Computed values

We ran HSE06 hybrid DFT on Mo on Ge's site in diamond-cubic Ge (space group Fd-3m) (neutral, 2 unpaired electrons) (remark: from a small supercell, whose images affect the defect strongly) and found that its distance between Mo and its 4 nearest Ge neighbours is 2.50 Å and its radial force constant k$_{r}$ between Mo and each of its 4 nearest Ge neighbours is 8.8 eV/Å². We ran optB88-vdW//r2SCAN+rVV10 on the reaction Mo(CO)6 → Mo(CO)5* + CO on hydroxylated ZrO$_{2}$(-111) in the monoclinic phase, with 4.5 bridging OH/nm² (1.33 nm² supercell) (remark: not checked against measurements) and found that its reaction energy with the products still adsorbed, referenced to the separated reactants is -0.31 eV, its overall reaction energy, separated reactants to separated products is -0.09 eV and its by-product desorption energy is 0.23 eV. We ran transition-state theory on optB88-vdW//r2SCAN+rVV10 on the reaction O-H* + HfCl4 → O-HfCl3* + HCl on OH-terminated wz-CoO(0001), 5.7 bridge-bonded OH per nm², a model for cobalt's native oxide (10 Pa gas pressure, 1.40 nm² cell) (remark: r2SCAN+rVV10 missed its lab check on sticking probabilities; includes a rearrangement of the surface; other bonds change too; the products lie above the transition state; the saddle covers only an earlier part of the step; the saddle covers only part of the step; this method nearly closes the oxide's gap; with estimated vibrations) and found that its Arrhenius activation energy referenced to the adsorbed state at 250 °C is 0.61 eV and its base-10 logarithm of the unimolecular rate constant from the adsorbed state in s⁻¹ at 250 °C is 6.4. When a top Al atom (originally bonded to 3 O) carrying 3 acac (the surface has 3 H on its O atoms) on bare a-Al$_{2}$O$_{3}$ (1.11 nm² surface cell) is calculated with r2SCAN+rVV10 (remark: crowded by its periodic images; one patch of a glass that a learned potential made), the Bader atomic charge of Al is 2.61 e, the total ligand charge by Bader partitioning is -2.66 e, the distance the Al atom is displaced outwards is 1.82 Å, the d$_{min}$(Al–surface) is 1.84 Å and the N$_{b}$(Al–surface), remaining is 1.